[HSE06] monoclinic HfO2 (space group P2_1/c), S–N defect pair (S_O–N_i) (remark: S_O–N_i(-1) can rearrange into a lower defect; S_O–N_i can rearrange into a lower defect; a level of S_O–N_i may be missing): metastable charge-state transition level (-/2-) referenced to the VBM = 3.58 eV, metastable charge-state transition level (-/2-) under the CBM = 2.11 eV